Computed values

formula; space group; theory; calculated direct band gap [eV]
C₇H₈N₄S; P2₁, No. 4; HSE06+D3; 3.865